First-principles data

LiTa5Ru6 (112) [Immm, no. 71] was studied in r²SCAN, where its E_vac − EF equals 4.11 eV.
WMo3Se8 [P-6m2, no. 187] was studied in r2SCAN+rVV10, where its theoretical density equals 7.39 g/cm³, its energy relative to the most stable decomposition products equals 0 meV per atom and its cohesion energy equals 4.72 eV atom⁻¹.
NbS2ICl (11-1) [P-1, no. 2] was studied in r2SCAN+rVV10, where its surface energy per unit area equals 0.29 J/m2.
lithium niobate-type ZnGeO3 was studied in a search for hops corrected in HSE06 (with a learned potential, which alone relaxed some or all structures), where its HSE06-calculated migration energy Em for 3D diffusion of H_i equals 0.827 eV.